Ga₂NAs(112̄0) in P3m1, 7.3 Å slab by PBE -> theoretical smallest direct gap 0.596 eV
Cu₂S, (001) film, around 8 angstroms thick, outermost copper swapped out for lithium by PBEsol -> theoretical smallest direct gap 0.478 eV
C in Fd-3m by HSE06 -> theoretical smallest direct gap 6.979 eV; vs measured: smallest direct gap = 7.02 eV (diamond, single crystal, 295 K, reflectance)
Cd₄SSe₃(010) in Cm, 10.6 Å slab by HSE06 -> theoretical smallest direct gap 2.424 eV
Bi₂Te₃ in R3̄m by PBE0@PBE -> theoretical smallest direct gap 0.973 eV; vs measured: smallest direct gap = 0.18 eV
LiAgCl₂(112̄0) in R3̄m, 7.4 Å slab by PBE0@PBE -> theoretical smallest direct gap 4.958 eV
CuPt-ordered GaAlAs₂(112̄0) in R3m, 10.0 Å slab by HSE06@PBE -> theoretical smallest direct gap 1.800 eV
InAl2PAs2 in Imm2, (100) surface, 8.2 Å film by PBE+D3 -> theoretical smallest direct gap 1.572 eV
Y₂ScInN₄ in I4̄m2 by r2SCAN -> theoretical smallest direct gap 1.221 eV
CaZnF₄ in I4₁/a by HSE06@PBE -> theoretical smallest direct gap 7.460 eV
Mo₂S₂SeTe in Pm, sheet, 2-layer slab by PBE -> theoretical smallest direct gap 0.934 eV
γ-InSe in R3m, sheet, 2-layer slab by rev-vdW-DF2 -> theoretical smallest direct gap 1.032 eV; vs measured: bulk InSe (rhombohedral, R3m): smallest direct gap = 1.35 eV
HfZr₂Se₆ in R3̄, sheet, 1-layer-thick film by HSE06@PBE -> theoretical smallest direct gap 2.261 eV
Li₂BiNbO₆ in R3̄ by HSE06@PBE -> theoretical smallest direct gap 2.984 eV
KNa₂AuO₂(001) in Pnnm, 5.9 Å slab by PBE -> theoretical smallest direct gap 0.963 eV
GeBi₂Te₄ in R3m by r2SCAN -> theoretical smallest direct gap 0.421 eV; vs measured: GeBi2Te4 (trigonal, R-3m): band gap = 0.19 eV